{"compound": "o-Hf0.5Zr0.5O2(100) on a-Al2O3", "system": "Al atom (bonded to 1 H at 1.69 Å and 4 O at 1.84 to 1.92 Å; bonded to the added H; 3.6 Å into the amorphous Al2O3 from the interface) at interstitial H (charge -1; 2.3 Å into the amorphous Al2O3 from the interface) in a stack", "method": "r2SCAN ΔSCF on HSE06 geometries", "remark": "atoms' shifts narrowly missed their lab check; one small model of the interface; the alloy is an ordered stand-in; includes a wider rearrangement of the stack; atoms move off their sites; the frozen core made Al's shifts 12% off in test molecules", "core-level Al 2p binding-energy shift (relative to the same atom without the defect) [eV]": -0.48}
{"compound": "a-Al2O3/a-In3GaZn2O8 stack", "system": "Al atom (bonded to 6 O at 1.84 to 2.02 Å; 1.2 Å into the amorphous Al2O3 from the interface) in a stack", "method": "r2SCAN ΔSCF on HSE06 geometries", "remark": "atoms' shifts narrowly missed their lab check; one small model of the interface; the frozen core made Al's shifts 12% off in test molecules", "core-level Al 2p binding-energy shift (relative to the mean line inside the amorphous Al2O3) [eV]": -0.33}
{"compound": "alpha-Al2O3", "space_group": "R-3c", "system": "Al interstitial (Al(i)), charge +1, atom: Al with 6 O at 1.94 to 2.16 Å and 2 Al at 2.18 to 2.40 Å, part of the defect", "method": "PBEsol ΔSCF on r2SCAN geometries", "remark": "such values missed their lab check, which had only other elements", "core-level Al 2p binding-energy shift (relative to the perfect crystal) [eV]": -1.20}
{"compound": "InGaZnO4", "space_group": "P2/m", "system": "Al on Ga's site next to interstitial F, Ga and Zn ordered in rows, charge -1, atom: Al with 1 F at 1.82 Å and 5 O at 1.87 to 2.09 Å, part of the defect", "method": "HSE06 ΔSCF on r2SCAN geometries", "remark": "such values missed their lab check, which had only other elements", "core-level Al 2p binding-energy shift (relative to Al on Ga's site at charge 0) [eV]": -0.30}
{"compound": "a-Al2O3/a-InGaZnO4 stack", "system": "Al atom (bonded to 1 F at 1.73 Å and 3 O at 1.74 to 1.75 Å; bonded to the added F; 3.7 Å into the amorphous Al2O3 from the interface) at an O vacancy with added F (charge +1; 2.3 Å into the amorphous Al2O3 from the interface) in a stack", "method": "PBEsol ΔSCF on HSE06 geometries", "remark": "atoms' shifts narrowly missed their lab check; one small model of the interface; the frozen core made Al's shifts 12% off in test molecules", "core-level Al 2p binding-energy shift (relative to the mean line inside the amorphous Al2O3 without the defect) [eV]": 0.25, "initial-state part of the Al 2p shift (relative to the mean line inside the amorphous Al2O3 without the defect) [eV]": 0.07, "final-state (screening) part of the Al 2p shift (relative to the mean line inside the amorphous Al2O3 without the defect) [eV]": 0.18}
{"compound": "2H-AlN", "system": "Al interstitial (Al(i)), charge +3, atom: Al with 5 N at 1.82 to 2.15 Å and 5 Al at 2.39 to 2.50 Å, part of the defect", "method": "PBEsol ΔSCF on r2SCAN geometries", "remark": "such values missed their lab check, which had only other elements", "core-level Al 2p binding-energy shift (relative to the perfect crystal) [eV]": 2.73}
{"compound": "amorphous HfO2 on amorphous Al2O3", "system": "Al atom (bonded to 4 O at 1.71 to 1.72 Å; 2.2 Å from the defect's centre; 1.5 Å into the amorphous Al2O3 from the interface) at an O vacancy (charge +2; 1.9 Å into the amorphous Al2O3 from the interface) in a stack", "method": "r2SCAN ΔSCF on HSE06 geometries", "remark": "atoms' shifts narrowly missed their lab check; one small model of the interface; includes a wider rearrangement of the stack; the frozen core made Al's shifts 12% off in test molecules", "core-level Al 2p binding-energy shift (relative to the mean line inside the amorphous Al2O3 without the defect) [eV]": -0.10}
{"compound": "a-Al2O3/a-SiO2 stack", "system": "Al atom (bonded to 4 O at 1.70 to 1.80 Å; 2.3 Å from the defect's centre; at the interface) at interstitial H (charge +1; 1.5 Å into the amorphous SiO2 from the interface) in a stack", "method": "HSE06 ΔSCF", "remark": "atoms' shifts narrowly missed their lab check; one small model of the interface; includes a wider rearrangement of the stack; the frozen core made Al's shifts 12% off in test molecules; not converged with the cell's size", "core-level Al 2p binding-energy shift (relative to the mean line inside the amorphous Al2O3 without the defect) [eV]": 0.59}